Relaxed structures from a DFT study of a free-standing 0.44 nm thick (110) film of Os2Al3 (I4/mmm); 2 atomic layers

They can include metastable forms, forms that only their symmetry keeps from distorting, and reference structures, such as a clean host or a free molecule. Many lattices were held, and may come from another functional.

A film (6 Al and 4 Os atoms), relaxed in PBEsol:
10
Lattice="4.3928 0 0 2.1964 7.0801 0 0 0 17.2" pbc="T T F"
Al 2.6 0.004 7.285
Al 2.59 2.796 7.308
Al 4.786 4.295 7.307
Os 4.794 1.446 7.6
Os 2.597 5.643 7.6
Os 1.813 1.446 9.555
Os 4.009 5.643 9.555
Al 4.017 2.797 9.846
Al 1.82 4.295 9.848
Al 4.007 0.004 9.869

A film (6 Al and 4 Os atoms), relaxed in PBEsol:
10
Lattice="4.3928 0 0 2.1964 7.0801 0 0 0 17.2" pbc="T T F"
Al 2.196 0 7.389
Al 2.196 2.813 7.399
Al 4.393 4.267 7.399
Os 4.393 1.416 7.62
Os 2.196 5.664 7.62
Os 2.196 1.416 9.58
Os 4.393 5.664 9.58
Al 0 0 9.811
Al 4.393 2.813 9.801
Al 2.196 4.267 9.801

A film (6 Al and 4 Os atoms), relaxed in r2SCAN:
10
Lattice="4.3928 0 0 2.1964 7.0801 0 0 0 17.2" pbc="T T F"
Al 2.62 0.005 7.282
Al 2.602 2.794 7.306
Al 4.798 4.295 7.306
Os 4.806 1.459 7.595
Os 2.61 5.631 7.595
Os 1.801 1.459 9.56
Os 3.998 5.631 9.56
Al 4.005 2.794 9.849
Al 1.809 4.295 9.849
Al 3.987 0.005 9.873
